Relaxed structures from a DFT study of Ti on Si's site at the Si core of the 30° Shockley partial in SiC (F-43m)

They can include metastable forms and reference structures, such as a clean host or a free molecule. Learned potentials proposed many of the starting structures, and made any amorphous part.

The defect in the dipole's cell (C288Si287Ti, charge +2), relaxed in r2SCAN:
576
Lattice="16.4965 -15.1155 0.7512 15.6266 15.1155 -0.6638 0 0 12.3218" pbc="T T T"
C 9.608 7.227 -0.276
Si 20.336 5.353 -0.158
C 20.322 7.227 -0.169
Si 11.406 7.847 -0.194
Si 22.091 7.862 -0.228
C 11.424 9.75 -0.181
Si 13.273 2.823 -0.089
Si 18.611 2.833 -0.068
C 13.224 4.709 -0.142
C 18.573 4.714 -0.118
Si 15.003 5.337 -0.12
C 14.987 7.224 -0.134
Si 16.767 7.851 -0.128
C 16.772 9.737 -0.107
Si 13.223 10.371 -0.115
Si 18.55 10.363 -0.124
C 18.571 12.247 -0.075
Si 11.669 0.3 0.042
Si 16.935 0.311 0.039
C 16.854 2.196 -0.048
C 13.271 12.269 -0.048
Si 15.074 12.898 -0.027
C 9.977 -0.363 0.115
Si 9.99 -2.251 0.229
Si 20.611 -2.2 0.185
C 22.497 -5.358 0.315
C 24.177 -2.814 0.285
Si 8.254 -4.814 0.365
Si 24.283 -4.714 0.374
C 8.275 -2.995 0.359
C 6.465 -5.393 0.451
Si 4.709 -2.234 0.545
Ti 26.099 -2.175 0.66
C 4.736 -0.339 0.655
Si 3.05 0.319 0.739
C 31.675 -0.319 0.83
Si 29.929 0.327 0.886
C 3.238 2.209 0.91
C 26.322 -0.18 0.97
Si 5.061 2.818 0.972
Si 26.526 2.913 1.144
C 5.099 4.711 1.056
C 26.545 4.775 1.169
Si 6.906 5.313 1.189
Si 8.709 7.867 1.236
C 7.37 -0.502 1.258
C 8.787 2.144 1.317
C 24.744 2.367 1.268
C 10.526 4.7 1.327
Si 22.99 5.4 1.296
C 22.985 7.259 1.297
Si 10.567 2.807 1.385
Si 21.258 2.857 1.423
C 15.905 4.711 1.43
C 21.235 4.732 1.374
Si 12.314 5.331 1.38
Si 17.675 5.342 1.422
C 12.305 7.224 1.36
C 17.659 7.224 1.409
Si 14.093 7.851 1.402
Si 19.432 7.854 1.382
C 14.107 9.744 1.425
C 19.432 9.731 1.399
Si 15.896 10.37 1.443
C 23.088 -0.306 1.527
C 14.183 2.194 1.476
C 19.514 2.205 1.48
Si 15.95 2.826 1.48
C 15.938 12.262 1.502
Si 17.726 12.895 1.492
C 12.528 -0.325 1.621
C 17.844 -0.32 1.596
Si 9.002 0.268 1.571
Si 14.282 0.31 1.587
Si 19.588 0.321 1.574
Si 24.72 0.554 1.607
C 14.399 -12.896 1.685
Si 16.191 -12.268 1.666
C 16.231 -10.38 1.728
Si 18.02 -9.755 1.74
Si 16.218 -4.719 1.739
C 16.171 -2.834 1.691
Si 12.61 -2.209 1.707
Si 17.935 -2.206 1.69
Si 12.696 -9.726 1.779
C 12.691 -7.851 1.796
C 18.03 -7.865 1.764
Si 14.467 -7.227 1.765
Si 19.817 -7.244 1.799
C 19.805 -5.35 1.782
C 14.445 -5.345 1.753
Si 10.889 -4.731 1.815
Si 21.588 -4.724 1.829
C 10.857 -2.851 1.78
C 21.534 -2.827 1.771
Si 7.361 -2.303 1.839
Si 23.303 -2.172 1.779
C 23.416 -7.889 1.917
Si 9.137 -7.24 1.897
C 9.126 -5.377 1.908
C 25.219 -5.324 1.953
Si 5.577 -4.763 2.008
C 5.591 -2.893 2.035
Si 27.036 -4.736 2.104
Si 5.799 0.273 2.112
C 27.14 -2.846 2.251
Si 28.917 -2.212 2.27
C 2.19 -0.326 2.27
Si 0.448 0.318 2.317
C 29.036 -0.311 2.406
Si 27.321 0.366 2.504
C 5.99 2.152 2.503
C 27.389 2.253 2.652
Si 25.664 5.4 2.733
Si 7.818 2.741 2.78
Si 23.884 2.968 2.839
C 7.814 4.662 2.765
C 23.878 4.81 2.823
Si 9.607 5.316 2.839
C 9.609 7.228 2.804
C 13.221 4.706 2.939
Si 20.339 5.357 2.921
C 14.988 7.225 2.947
C 20.325 7.233 2.912
Si 11.407 7.846 2.888
Si 22.094 7.873 2.855
C 11.427 9.743 2.906
C 11.485 2.183 2.968
C 16.859 2.198 3.034
C 22.166 2.231 2.96
Si 13.266 2.818 2.994
Si 18.614 2.835 3.012
C 18.576 4.717 2.963
Si 15.002 5.336 2.961
Si 16.769 7.853 2.953
C 16.778 9.742 2.974
Si 13.225 10.369 2.969
Si 18.56 10.369 2.956
C 13.287 12.265 3.047
C 18.602 12.259 3.005
C 15.197 -0.32 3.135
C 20.493 -0.31 3.142
Si 11.586 0.302 3.135
Si 16.946 0.314 3.122
Si 22.219 0.343 3.072
Si 15.077 12.897 3.063
C 17.061 -12.902 3.194
Si 18.861 -12.274 3.208
Si 13.543 -12.247 3.25
C 13.513 -2.838 3.247
Si 15.271 -2.205 3.22
C 9.793 -0.343 3.216
C 13.572 -10.365 3.301
C 18.907 -10.383 3.281
Si 20.705 -9.765 3.337
Si 15.354 -9.741 3.278
C 15.357 -7.857 3.3
Si 11.805 -7.227 3.349
Si 17.138 -7.233 3.301
C 11.787 -5.354 3.341
C 17.12 -5.345 3.288
Si 13.553 -4.719 3.294
Si 18.898 -4.722 3.305
C 18.85 -2.832 3.255
Si 9.945 -2.218 3.313
Si 20.618 -2.199 3.273
C 10.033 -7.859 3.41
C 20.722 -7.866 3.353
Si 22.517 -7.244 3.429
C 22.523 -5.329 3.394
C 24.341 -2.741 3.395
C 6.457 -5.373 3.534
Si 8.219 -4.731 3.452
Si 24.32 -4.683 3.459
C 8.181 -2.817 3.451
Si 4.771 -2.243 3.622
Si 26.202 -2.184 3.726
C 4.948 -0.35 3.712
Si 3.149 0.303 3.803
C 31.666 -0.321 3.922
C 26.431 -0.306 4.026
Si 29.931 0.326 3.972
Si 24.788 0.538 3.982
C 3.261 2.198 3.984
Si 5.076 2.808 4.045
C 5.105 4.708 4.129
Si 26.551 2.926 4.22
C 26.554 4.784 4.252
Si 6.908 5.314 4.265
Si 8.709 7.866 4.316
C 8.752 2.125 4.416
C 24.791 2.353 4.351
C 10.519 4.691 4.41
Si 22.991 5.402 4.379
C 12.304 7.219 4.442
C 22.985 7.26 4.38
Si 10.553 2.793 4.472
Si 21.261 2.86 4.495
C 15.905 4.711 4.51
C 21.237 4.735 4.455
Si 12.311 5.325 4.462
Si 17.675 5.342 4.502
C 17.658 7.223 4.49
Si 14.093 7.847 4.484
Si 19.431 7.853 4.463
C 14.108 9.74 4.508
C 19.429 9.729 4.483
Si 15.897 10.368 4.524
C 23.217 -0.266 4.643
Si 14.285 0.31 4.65
C 14.185 2.195 4.554
C 19.518 2.207 4.561
Si 15.951 2.827 4.559
C 15.943 12.26 4.584
Si 17.73 12.896 4.568
Si 16.192 -12.264 4.747
C 12.535 -0.327 4.669
C 17.851 -0.317 4.685
Si 19.597 0.325 4.66
C 14.404 -12.895 4.767
C 16.233 -10.376 4.808
Si 18.022 -9.749 4.821
C 18.034 -7.859 4.844
Si 14.47 -7.224 4.846
C 14.448 -5.343 4.836
Si 16.221 -4.717 4.821
C 10.857 -2.856 4.835
C 16.174 -2.832 4.775
C 21.58 -2.808 4.843
Si 12.61 -2.211 4.774
Si 17.94 -2.204 4.773
Si 8.93 0.261 4.823
Si 12.702 -9.721 4.858
C 12.695 -7.847 4.879
Si 19.823 -7.237 4.88
C 19.817 -5.34 4.861
Si 10.89 -4.733 4.882
Si 21.605 -4.71 4.907
Si 23.367 -2.152 4.87
C 23.417 -7.887 4.995
Si 9.137 -7.241 4.958
C 9.127 -5.38 4.954
C 25.22 -5.329 5.037
Si 5.574 -4.767 5.101
C 5.579 -2.902 5.149
Si 7.338 -2.296 5.102
Si 27.029 -4.738 5.185
C 27.072 -2.839 5.272
Si 28.896 -2.215 5.341
C 2.204 -0.323 5.319
Si 0.456 0.318 5.379
Si 5.722 0.29 5.365
C 29.03 -0.316 5.5
Si 27.308 0.35 5.551
C 5.957 2.177 5.601
C 7.342 -0.49 5.681
C 27.394 2.236 5.722
C 7.808 4.67 5.847
Si 25.664 5.405 5.809
Si 7.799 2.756 5.87
Si 23.893 2.932 5.887
C 23.889 4.783 5.901
Si 9.605 5.317 5.921
C 9.608 7.227 5.884
Si 22.091 7.862 5.938
C 11.501 2.184 6.046
C 22.17 2.24 6.037
C 13.225 4.708 6.019
C 18.574 4.715 6.044
Si 15.003 5.337 6.041
Si 20.336 5.355 6.001
C 14.988 7.223 6.028
C 20.322 7.228 5.993
Si 11.406 7.846 5.968
Si 16.767 7.851 6.034
C 11.424 9.747 5.984
Si 13.222 10.366 6.049
Si 18.551 10.363 6.038
Si 22.26 0.373 6.128
C 16.856 2.198 6.114
Si 13.272 2.823 6.071
Si 18.612 2.835 6.091
C 16.773 9.736 6.056
C 18.573 12.247 6.089
C 13.268 12.263 6.121
Si 15.074 12.896 6.14
C 15.181 -0.318 6.217
C 20.535 -0.305 6.22
Si 11.668 0.3 6.203
Si 16.938 0.314 6.203
C 17.065 -12.903 6.271
Si 13.548 -12.253 6.328
Si 18.866 -12.275 6.284
C 13.502 -2.834 6.327
C 18.867 -2.827 6.331
Si 15.264 -2.203 6.299
Si 20.641 -2.197 6.346
C 9.976 -0.363 6.276
C 13.573 -10.37 6.381
C 18.909 -10.384 6.356
Si 20.706 -9.77 6.414
Si 15.356 -9.742 6.359
C 15.359 -7.857 6.381
C 20.723 -7.869 6.433
Si 11.802 -7.222 6.429
Si 17.14 -7.231 6.381
C 11.778 -5.347 6.422
C 17.126 -5.343 6.368
Si 13.548 -4.716 6.374
Si 18.905 -4.718 6.384
Si 9.989 -2.251 6.39
C 10.025 -7.847 6.491
Si 22.516 -7.249 6.509
C 22.521 -5.334 6.477
Si 8.254 -4.813 6.527
Si 24.314 -4.697 6.543
C 8.275 -2.994 6.521
C 24.325 -2.76 6.491
C 6.465 -5.393 6.616
Si 4.71 -2.234 6.708
Si 26.158 -2.21 6.78
C 4.737 -0.338 6.818
Si 3.052 0.319 6.902
C 26.326 -0.302 7.033
C 31.68 -0.321 7.003
Si 29.934 0.323 7.048
C 3.238 2.21 7.072
Si 5.061 2.818 7.133
C 5.099 4.711 7.217
Si 26.558 2.914 7.281
C 26.549 4.769 7.325
Si 6.905 5.312 7.349
C 7.37 -0.503 7.419
Si 24.766 0.519 7.358
C 24.782 2.311 7.425
Si 8.707 7.86 7.398
C 8.786 2.143 7.477
Si 10.566 2.806 7.545
C 10.526 4.699 7.488
C 21.237 4.733 7.535
Si 12.314 5.328 7.54
Si 22.994 5.389 7.456
C 12.306 7.22 7.52
C 22.987 7.25 7.462
Si 19.431 7.854 7.543
C 14.182 2.195 7.637
C 19.518 2.206 7.638
Si 15.949 2.827 7.64
Si 21.258 2.861 7.575
C 15.904 4.711 7.591
Si 17.674 5.342 7.582
C 17.658 7.224 7.57
Si 14.093 7.848 7.564
C 14.107 9.741 7.588
C 19.432 9.731 7.56
Si 15.895 10.367 7.605
Si 9.002 0.268 7.732
Si 14.28 0.31 7.747
Si 19.605 0.325 7.735
C 15.937 12.259 7.665
Si 17.726 12.894 7.654
C 14.404 -12.899 7.849
Si 16.195 -12.268 7.828
C 16.174 -2.832 7.849
Si 17.94 -2.204 7.846
C 12.527 -0.325 7.782
C 17.857 -0.317 7.756
C 23.207 -0.283 7.764
C 16.233 -10.379 7.889
Si 18.022 -9.754 7.901
Si 12.701 -9.726 7.935
C 18.033 -7.862 7.925
Si 14.469 -7.226 7.924
C 14.447 -5.345 7.913
C 19.814 -5.344 7.942
Si 16.22 -4.718 7.899
C 10.856 -2.852 7.941
C 21.572 -2.814 7.927
Si 12.609 -2.209 7.867
C 12.692 -7.853 7.956
Si 19.821 -7.241 7.961
Si 10.888 -4.731 7.976
Si 21.6 -4.718 7.989
Si 7.361 -2.303 8.001
Si 23.358 -2.189 7.968
C 23.414 -7.89 8.078
Si 9.137 -7.242 8.058
C 9.125 -5.379 8.07
C 25.216 -5.336 8.12
Si 5.577 -4.762 8.17
C 5.592 -2.893 8.197
Si 27.023 -4.741 8.261
C 27.052 -2.83 8.326
Si 5.8 0.273 8.273
Si 28.879 -2.221 8.414
C 2.189 -0.327 8.435
Si 0.447 0.316 8.482
C 28.993 -0.318 8.562
Si 27.278 0.362 8.634
C 5.99 2.151 8.664
C 27.379 2.238 8.8
Si 7.818 2.74 8.941
C 7.813 4.66 8.926
Si 25.667 5.39 8.89
Si 23.87 2.923 8.991
C 23.89 4.769 8.979
Si 9.607 5.312 9
C 9.607 7.222 8.965
Si 11.405 7.841 9.044
Si 22.093 7.871 9.015
C 11.484 2.182 9.128
C 22.156 2.232 9.12
C 13.22 4.705 9.1
C 18.574 4.716 9.123
Si 15.001 5.335 9.122
Si 20.336 5.357 9.082
C 14.988 7.223 9.108
C 20.324 7.232 9.072
Si 16.768 7.852 9.114
C 11.421 9.738 9.057
C 16.778 9.74 9.135
Si 13.218 10.366 9.127
Si 18.56 10.368 9.117
Si 22.23 0.368 9.246
C 16.857 2.198 9.192
Si 13.265 2.818 9.154
Si 18.612 2.836 9.171
C 13.262 12.265 9.194
C 18.603 12.258 9.166
Si 15.064 12.895 9.216
C 15.195 -0.321 9.293
C 20.515 -0.311 9.3
Si 11.585 0.301 9.296
Si 16.944 0.313 9.278
C 17.06 -12.904 9.358
Si 13.545 -12.253 9.407
Si 18.861 -12.276 9.371
C 18.905 -10.385 9.442
Si 15.353 -9.744 9.439
C 17.119 -5.347 9.448
C 13.512 -2.84 9.406
C 18.85 -2.832 9.407
Si 15.271 -2.206 9.378
Si 20.617 -2.205 9.424
C 9.792 -0.344 9.377
C 13.568 -10.371 9.461
Si 20.702 -9.768 9.498
C 15.354 -7.859 9.461
C 20.719 -7.87 9.515
Si 11.804 -7.231 9.509
Si 17.136 -7.234 9.461
C 11.786 -5.357 9.501
Si 13.552 -4.721 9.454
Si 18.897 -4.723 9.464
Si 9.945 -2.219 9.475
C 10.032 -7.869 9.569
Si 22.512 -7.252 9.591
C 22.514 -5.339 9.559
Si 8.218 -4.733 9.613
Si 24.307 -4.707 9.626
C 8.181 -2.818 9.613
C 24.306 -2.772 9.575
C 6.457 -5.375 9.695
Si 4.771 -2.243 9.783
Si 26.14 -2.22 9.857
C 4.948 -0.35 9.873
Si 3.149 0.302 9.964
C 26.295 -0.302 10.119
C 31.645 -0.322 10.079
Si 29.905 0.326 10.129
C 3.261 2.196 10.145
Si 5.075 2.806 10.206
C 5.103 4.704 10.29
Si 26.548 2.915 10.375
C 26.545 4.769 10.41
Si 6.906 5.309 10.426
Si 24.743 0.514 10.52
C 24.771 2.31 10.519
Si 22.989 5.392 10.536
C 22.985 7.251 10.533
Si 8.705 7.857 10.478
C 8.752 2.125 10.577
Si 10.553 2.793 10.633
C 10.518 4.69 10.571
C 21.233 4.732 10.614
Si 12.311 5.325 10.622
C 12.303 7.22 10.601
Si 14.092 7.848 10.644
Si 19.43 7.852 10.624
C 19.429 9.728 10.644
C 14.184 2.194 10.714
C 19.509 2.204 10.717
Si 15.95 2.826 10.719
Si 21.249 2.86 10.665
C 15.905 4.71 10.671
Si 17.675 5.341 10.663
C 17.658 7.223 10.65
C 14.106 9.742 10.665
Si 15.895 10.368 10.683
C 15.937 12.26 10.737
Si 17.727 12.895 10.725
C 12.535 -0.328 10.829
C 17.842 -0.32 10.835
C 23.171 -0.293 10.835
Si 14.284 0.309 10.809
Si 19.586 0.322 10.818
C 14.393 -12.898 10.928
Si 16.187 -12.267 10.909
C 16.17 -2.835 10.933
Si 12.61 -2.212 10.935
Si 17.934 -2.206 10.929
C 16.228 -10.38 10.97
Si 18.017 -9.753 10.982
Si 12.697 -9.727 11.02
C 12.69 -7.854 11.039
C 18.028 -7.864 11.005
Si 14.466 -7.228 11.007
Si 19.816 -7.245 11.041
C 14.445 -5.347 10.996
C 19.803 -5.35 11.022
Si 10.889 -4.735 11.043
Si 16.217 -4.72 10.981
C 10.857 -2.858 10.996
C 21.532 -2.822 10.993
Si 23.305 -2.201 11.037
Si 8.931 0.26 10.984
Si 9.137 -7.246 11.118
C 9.126 -5.384 11.114
Si 21.585 -4.725 11.069
C 23.413 -7.895 11.157
C 25.212 -5.343 11.199
Si 5.574 -4.767 11.261
Si 27.023 -4.752 11.336
C 5.579 -2.902 11.309
Si 7.338 -2.296 11.262
C 27.082 -2.86 11.356
Si 28.88 -2.218 11.496
C 2.199 -0.324 11.476
Si 0.45 0.317 11.534
Si 5.723 0.289 11.526
C 28.982 -0.313 11.648
C 7.342 -0.491 11.842
Si 27.266 0.377 11.763
C 5.957 2.176 11.762
C 27.377 2.252 11.884
Si 7.799 2.755 12.032
C 7.808 4.669 12.008
Si 25.658 5.399 11.976
Si 23.863 2.934 12.089
C 23.879 4.785 12.054
Si 9.605 5.316 12.082
C 11.502 2.184 12.207
C 22.147 2.227 12.196
Si 22.213 0.35 12.328
C 17.061 -12.905 12.43
Si 18.863 -12.278 12.444
C 15.178 -0.32 12.376
C 20.488 -0.31 12.368
Si 13.54 -12.25 12.491
C 13.568 -10.369 12.543
C 18.905 -10.388 12.517
Si 15.351 -9.744 12.521
C 15.354 -7.86 12.542
Si 17.135 -7.236 12.543
C 17.118 -5.348 12.529
Si 13.547 -4.718 12.535
Si 18.895 -4.725 12.546
C 13.501 -2.836 12.488
C 18.846 -2.835 12.492
Si 15.263 -2.205 12.46
Si 20.702 -9.775 12.574
C 20.715 -7.879 12.594
Si 11.799 -7.225 12.591
C 11.777 -5.349 12.582
C 10.023 -7.851 12.651
Si 22.506 -7.261 12.67
